{"compound": "SrTiN2", "space_group": "No. 129", "system": "at a pressure of 5 GPa", "method": "GGA-PBEsol", "directionally averaged hole effective mass (harmonic mean) [m_e]": 0.319}
{"compound": "PbSiO4", "space_group": "No. 4", "method": "r²SCAN", "effective mass of electrons [m_e]": 0.67}
{"compound": "MnFeNi2", "space_group": "Imm2", "system": "+0.5% biaxial strain in the (001) plane", "method": "GGA-PBEsol", "volume [Å³ per atom]": 11}
{"compound": "MgCd4Se5", "space_group": "I-4m2", "system": "+2% uniaxial strain along [110], other dimensions held", "method": "PET-OMAD-S (machine-learned potential)", "strain energy E_s [meV atom⁻¹]": 2.082, "longitudinal stress in uniaxial tension (+) or compression (−) [GPa]": 1.195}